ordered W0.4Mo0.6S0.6Se1.4 in Cm / HSE06@PBE / calculated maximum gap around the Fermi energy 1.362 eV / calculated HOMO-LUMO gap 1.362 eV